[HSE] MnN2Se2 (C2/m): calculated gap of one spin = 1.68 eV
[r²SCAN] Pd3Au2Al4 (#12): states at Fermi level with spin-orbit coupling = 0.23 per eV per atom
[r²SCAN] IrCu2Ga8 (#12): volume = 16.2 Å³/atom
[r2SCAN+rVV10] K2PbPuTe4 (P2/m): electron density of states mass = 13 m_e, effective density of conduction states at 300 K = 1.2e+21 per cm³, distance to the next conduction band of its spin = 0.00 eV, hole mass = 1.2 m_e, hole density of states mass = 2.6 m_e, effective density of valence states at 300 K = 1e+20 per cm³